Simulation summary

| formula | space group | system | functional | result |
|---|---|---|---|---|
| Ba2Au3Zn4Ga | P-4m2 | - | r²SCAN | resistivity times mean free path along worst axis 35.2 ×10⁻¹⁶ Ω m² |
| ZrCu2Ga3 | Cmmm | - | r²SCAN | states at the Fermi level 0.32 per eV per atom |
| CaFe2SnO6 | R3 | 119Sn nuclear gamma resonance (NGR) spectrum | r²SCAN | isomer shift against CaSnO3 or SnO2 (Sn) 0.26 mm/s; quadrupole splitting (Sn) -0.28 mm/s; field gradient Vzz (Sn) 3.32 ×10²¹ V/m²; field gradient's asymmetry (Sn) 0.00 |
| SrPdGe3 | I4mm | - | r²SCAN | interband ε2 (3 eV) 18; interband ε2 (5 eV) 6.8 |